Calculations on Ni3Sn in P63/mmc (r2SCAN structure) with DFT-r2SCAN yield a mean Fermi velocity of 4.23 ×10⁵ m/s.

With DFT-r2SCAN, we obtain for Cd₁₁Ba in I4₁/amd (r2SCAN structure) a mean Fermi velocity of 8.46 ×10⁵ m/s.

Calculations on Pt₈Ti in I4/mmm (r2SCAN structure) with DFT-r2SCAN yield a mean Fermi velocity of 5.46 ×10⁵ m/s.

Calculations on CoV₃ in Pm3̄n (r2SCAN structure) with DFT-HSE06 yield a mean Fermi velocity of 4.96 ×10⁵ m/s.

Calculations on Ga₂Au₂Sr in P4/nmm (r2SCAN structure) with DFT-HSE06 yield a mean Fermi velocity of 8.56 ×10⁵ m/s.

With LAK, we obtain for PdLa in Cmcm (r2SCAN structure, axes a < c < b) a mean Fermi velocity of 5.76 ×10⁵ m/s.

Calculations on body-centered cubic elemental magnesium (r2SCAN structure) with DFT-PBEsol (remark: the lattice has imaginary phonons at 295 K in one or more functionals) yield a mean Fermi velocity of 12.5 ×10⁵ m/s.

With r2SCAN with spin–orbit coupling, we obtain for CuY₂Ge₆ in Amm2 (r2SCAN structure, axes b < a < c) a mean Fermi velocity of 7.82 ×10⁵ m/s.

With DFT-HSE06, we obtain for Ag₂Sr in Imma (r2SCAN structure, axes a < b < c) a mean Fermi velocity of 8.75 ×10⁵ m/s.

With DFT-r2SCAN, we obtain for Ni₂LiSi in Fm3̄m (r2SCAN structure) a mean Fermi velocity of 6.27 ×10⁵ m/s.

Calculations on Cd₂Ba₃Sb₄ in C2/m (r2SCAN structure, axes b < c < a) with r2SCAN with spin–orbit coupling (remark: without dispersion, so weakly bound layers or chains may lie too far apart; its Fermi surface is small, so slight doping could change this greatly) yield a mean Fermi velocity of 3.38 ×10⁵ m/s.

With DFT-PBEsol, we obtain for Pt₂MgCa₂ in Immm (r2SCAN structure, axes a < b < c) a mean Fermi velocity of 7.18 ×10⁵ m/s.

Calculations on Heusler Ni2TiGa in Fm-3m (r2SCAN structure) with DFT-PBEsol (remark: the lattice has imaginary phonons at 295 K in one or more functionals) yield a mean Fermi velocity of 2.99 ×10⁵ m/s.

With LAK, we obtain for In₂Ca₄N in I4₁/amd (r2SCAN structure) a mean Fermi velocity of 5.21 ×10⁵ m/s.